First-principles data

r2SCAN+rVV10 run on non-crystalline As2Se3, reaction As-Se + H2 → As-H + H-Se of one molecule with one As-Se bond, at one 2.67 Å bond picked for a low transition state, with the attacked As bonded to 3 Se, and the leaving Se to 2 As at an angle of 108° to the bond, with the molecule beside it, before it reacts (remark: a learned potential made the glass) finished: distance from the attacked As to the leaving Se = 2.70 Å, distance from the attacked As to the molecule's attacking H = 2.66 Å, distance from the molecule's attacking H to the transferred H = 0.75 Å, distance from the leaving Se to the transferred H = 3.07 Å